Calculated properties

Q: What does r2SCAN meta-GGA give for hydrogen interstitial (H_i) in a-In-Ga-Zn-O with In:Ga:Zn = 1:2:1 (q = -1, H–Ga = 1.58 Å, H–Zn = 2.05 Å, nearest O at 2.40 Å from H) (remark: a learned potential made the glass; this method's wavenumbers just missed their lab check)?
A: The highest harmonic wavenumber of H is 1807 cm-1 and the Bader charge of H is -0.44 e.

Task: estimate the r2SCAN meta-GGA result for interstitial hydrogen in amorphous indium zinc oxide (In:Zn = 1:3) (total charge -1, r(H–Zn)₁ = 1.63 Å, r(H–Zn)₂ = 1.68 Å, r(H···O) = 2.45 Å to the nearest O) (remark: a learned potential made the glass; this method's wavenumbers just missed their lab check).
Answer: highest harmonic wavenumber of H 1823 cm-1 and Bader charge of H -0.45 e